DFT results

* Mg2SiO4 [P-3m1, no. 164], Mn-for-Si substitution (Mn_Si), sublattice concentration 1/6: HSE06 a-axis lattice constant 5.943 Å, c lattice constant 4.826 Å, average bond length at the dopant site (4 nearest neighbors) 1.772 Å, change in average atomic volume 0.959 %
* Tl3CdSb [P21/m, no. 11]: HSE06 computed band gap 0.0 eV
* Zr4N5 [I4/m, no. 87], (100) surface, 14.4 Å thick film: r2SCAN mean density of states in a window of roughly ±0.2 eV centred on E_F 0.172 states/eV per atom
* Sn3PS4F3 [R3, no. 146], neutral H at an interstitial site (H_i), 33-atom supercell, referenced to the pure elements: MACE-MPA-0 (machine-learned potential) formation energy E_f 0.1 eV
* KZrTe2, (11-20) film, about 8 Å thick (on the ordered crystal's own axes), with Na for the outermost K: PBEsol mean nearest-neighbor separation 2.912 Å, geometric thickness (center to center of the outermost atoms) 6.508 Å, distance from a substituted site to the nearest host atom in the film 3.172 Å
* La4RuIr [Cmmm, no. 65], (010) surface, 14.2 Å thick film: HSE06 (remark: doubtful: it includes the strain energy of another functional's geometry) E_surf 0.7 J/m^2
* CaNi4Sn2 [I4/mcm], Ga substituting for Sn, 1 in 8: PBEsol mean density of states in a window of roughly ±0.4 eV centred on E_F 0.689 states/eV per atom
* Mg2Au [Pnma, no. 62]: HSE06 mean density of states in a window of roughly ±0.4 eV centred on E_F 0.289 states/eV per atom